DFT results

Q: What does r2SCAN+rVV10 give for SrCa₂Sb₂ in P3̄m1, trigonal?
A: The net magnetic moment μ is 0.00 μB per atom.

Q: What does HSE06+D3 give for defect chalcopyrite cadmium indium telluride?
A: The net magnetic moment μ is 0.00 μB per atom.

Q: What does r²SCAN give for ordered Hf₀.₇₅Ti₀.₂₅C in Cmmm, orthorhombic?
A: The net magnetic moment μ is 0.00 μB per atom.

Q: What does r2SCAN+rVV10 give for Cs₂Bi₂O₅ in P1, triclinic?
A: The net magnetic moment μ is 0.00 μB per atom.

Q: What does r2SCAN+rVV10 give for cubic CsSrCl3 in Pm-3m?
A: The net magnetic moment μ is 0.00 μB per atom.

Task: estimate the r²SCAN result for LiTm₃In₄ in Im3̄m, cubic (remark: 4f moments left out).
Answer: net magnetic moment μ 0.00 μB per atom

Q: What does rev-vdW-DF2 give for Li₃P₁₁ in Cm, monoclinic?
A: The net magnetic moment μ is 0.00 μB per atom.

Task: estimate the r²SCAN result for TmCrB4 in Pbam (remark: 4f moments left out).
Answer: net magnetic moment μ 0.00 μB per atom

Task: estimate the r²SCAN result for Zr5AlSn3 in P63/mcm.
Answer: net magnetic moment μ 0.00 μB per atom

Q: What does r²SCAN give for Fe₂MnGa in I4/mmm, tetragonal (remark: the magnetic order is undecided)?
A: The net magnetic moment μ is 2.26 μB per atom.

Q: What does r2SCAN+rVV10 give for Mg₅O₄(OH)₂ in R3̄m, rhombohedral?
A: The net magnetic moment μ is 0.00 μB per atom.

Task: estimate the HSE06 result for Bi₂(SeO₃)₂(SeO₄) in C2/c, monoclinic.
Answer: net magnetic moment μ 0.00 μB per atom